First-principles data

According to r²SCAN, KZn4Sb3O12 (R3, no. 146) has a theoretical band gap of 2.5 eV. At the r²SCAN level, NdPtAl (Pnma, no. 62) shows an unscreened plasma energy ħω_pl of 3.3 eV, a square root of the mean-square Fermi velocity of 0.37 ×10⁶ m/s, a spin-summed density of states at the Fermi energy of 0.62 per eV per atom, an electron–phonon mass-enhancement parameter λ of 0.58, a transport EPC parameter of 0.57 and a phonon energy at which the cumulative transport electron-phonon coupling reaches half its total of 10 meV. According to r2SCAN+U, NiSeO4·H2O (C2/c) has a nearest-neighbour bond length d(H–O) of 0.99 Å, a nearest-neighbour bond length d(Se–O) of 1.64 Å and a nearest-neighbour bond length d(Ni–O) of 2.03 Å. According to r²SCAN, Sr2LaTaN4 (Pmn21) (at 300 K) has a phonon frequency at 50% of cumulative κ_lat (grain size 100 nm) of 64 cm⁻¹ and a phonon frequency at 90% of cumulative κ_lat (grain size 100 nm) of 142 cm⁻¹. According to r²SCAN, Cu2InGaS4 (I-4) (at 600 K) has a median free path ℓ of the phonons that carry heat of 70 nm, a median v_g of heat-carrying phonons of 2.5 km/s and a median relaxation time τ of the heat carriers of 26 ps. According to r²SCAN, Cu2MgSiTeSe3 (Cm, no. 8) has a percent expansion of the a axis for 1% volume expansion of 0.31, a Δb/b (%) per 1% ΔV/V of 0.28 and a % change in c per 1% change in cell volume of 0.38. According to r2SCAN + SOC, WMo2Te6 (P3m1, no. 156) (remark: The undoped crystal's own electrons and holes change the coefficient by 10 μV/K or more up to 10¹⁸ per cm³ at 600 K and up to 10¹⁹ at 900 K, and the second set's often at heavier doping and lower temperature too. Those values hang on the gap, and on giving electrons and holes the same relaxation time. r2SCAN usually makes a gap too narrow. HSE06 gives these bands a gap of 0.87 eV) has an a-axis electrical conductivity per relaxation time σ/τ of the undoped material at 600 K of 0.014 ×10¹⁸ per Ω m s and an a-axis electrical conductivity per relaxation time σ/τ of the undoped material at 900 K of 0.21 ×10¹⁸ per Ω m s. At the r2SCAN+rVV10 level, Se2S (P1, no. 1) shows an avg. on-site spring constant k of Se of 125 N/m and an avg. on-site spring constant k of S of 130 N/m. At the HSE level, Ba 3d5/2 core electrons in Ba2Nb5O9 (P4/mmm, no. 123) shows a BE relative to E_F of 776.54 eV. According to r²SCAN, AgSbTeO6 (P-31c, no. 163) (calculated at 600 K) has a median free path ℓ of the phonons that carry heat of 3.3 nm, a median v_g of heat-carrying phonons of 2.2 km/s and a median relaxation time τ of the heat carriers of 1.3 ps. At the HSE06 + SOC level, holes in Sr2MgCrN4 (Pmmn) shows a thermoelectric power (TEP) at 600 K with doping of 1e+18 per cubic centimetre of 748 μV/K, a thermoelectric power (TEP) at 600 K with doping of 1e+19 per cubic centimetre of 550 μV/K, a thermoelectric power (TEP) at 600 K with doping of 1e+20 per cubic centimetre of 354 μV/K and a thermoelectric power (TEP) at 600 K with doping of 1e+21 per cubic centimetre of 174 μV/K. According to HSE06 + SOC, holes in LiScGeO4 (Pnma) has a largest ratio of power factor to scattering time at 300 K of 15 ×10¹⁰ W/(m K² s), a largest ratio of power factor to scattering time at 600 K of 29 ×10¹⁰ W/(m K² s) and a largest ratio of power factor to scattering time at 900 K of 34 ×10¹⁰ W/(m K² s). According to r2SCAN+U, MnAs2O6 (P-31m, no. 162) has a rate of change of the top mode's frequency with pressure of 3.9 cm-1/GPa, a −d ln ω_max/d ln V of 0.74, a minimum mode Grüneisen parameter for frequencies at or above 50 cm-1 of 0.22 and an elastic bulk modulus of 141 GPa. According to r2SCAN+U, BaCr(BO3)2 (P-1, no. 2) (remark: has imaginary modes) has a most negative phonon frequency of -128 cm⁻¹. According to r2SCAN+rVV10, InAsSe (Pnma, no. 62) (calculated at 600 K) has a phonon frequency at 50% of cumulative κ_lat (grain size 100 nm) of 45 cm⁻¹ and a phonon frequency at 90% of cumulative κ_lat (grain size 100 nm) of 95 cm⁻¹. According to HSE06 + SOC, holes in Mg3MoO6 (R-3) (remark: The holes are so heavy that they may hop rather than move in bands, which the calculation assumes) has a thermoelectric power (TEP) at 600 K with doping of 1e+18 per cubic centimetre of 813 μV/K, a thermoelectric power (TEP) at 600 K with doping of 1e+19 per cubic centimetre of 614 μV/K, a thermoelectric power (TEP) at 600 K with doping of 1e+20 per cubic centimetre of 416 μV/K and a thermoelectric power (TEP) at 600 K with doping of 1e+21 per cubic centimetre of 214 μV/K.